Simulation summary

Task: estimate the r2SCAN+rVV10 result for BaCaAgBi [F-43m].
Answer: formation energy -0.69 eV/atom

Task: estimate the r²SCAN result for tetragonal CaSiP$_2$ [P4$_1$2$_1$2].
Answer: formation energy -0.81 eV/atom

Task: estimate the r²SCAN result for Y3RuO7 [Amm2].
Answer: formation energy -3.05 eV/atom

Task: estimate the r²SCAN result for tetragonal ThAsSe [P4/nmm].
Answer: formation energy -1.64 eV/atom